We ran HSE on ThAsS (space group P4/nmm) and found that its electronic density of states near the Fermi level (within about 0.2 eV) is 0.266 states/eV per atom. We ran GGA-PBEsol on B2 RuV and found that its electronic density of states near the Fermi level (within about 0.4 eV) is 1.627 states/eV per atom.